Calculated properties

Crystal & Space group & Case & Functional & Remark & Result \\
\hline
baddeleyite-type HfO2 & - & N substitutional on O paired with a H interstitial, charge +1, spin 1/2, on the O site with 3 Hf at a mean 2.08 Å, about C1 symmetry, nucleus: Hf with 6 O at 2.03 to 2.21 Å and 1 N at 2.50 Å, 2.5 Å from the atom with the most spin & HSE06 & this charge is never the stable one & N↑ − N↓ in the atom's Voronoi cell 0.022 electrons; p-orbital spin population in the atom's PAW sphere 0.003 electrons; integrated d spin density inside the atomic PAW sphere 0.011 electrons \\
diamond cubic Si & Fd-3m & interstitial Os, charge 0, spin 1, about Td symmetry, nucleus: Si with 4 Si at 2.36 Å, 6.08 Å from the atom with the most spin, mean of 24 alike & DD-PBE0 on HSE06 geometries & - & N↑ − N↓ in the atom's Voronoi cell 0.005 electrons \\
alpha-quartz SiO2 & P3_221, #154 & F substitutional on O paired with a Mg substitutional on Si, charge 0, spin 1/2, about C1 symmetry, nucleus: F with 1 Si at 1.63 Å and 1 Mg at 1.95 Å, part of the defect, 2.98 Å from the atom with the most spin & HSE06 & HSE06, which gave the structure, may spread the hole too far & N↑ − N↓ in the atom's Voronoi cell 0.000 electrons \\
4H-SiC & - & Cu substitutional on Si, 4H polytype, charge -1, spin 1, on the hexagonal site of Si, about C3v symmetry, nucleus: Si with 4 C at 1.85 to 1.90 Å, 3.06 Å from the atom with the most spin, mean of 6 alike & DD-PBE0 on HSE06 geometries & not fully relaxed & N↑ − N↓ in the atom's Voronoi cell 0.014 electrons \\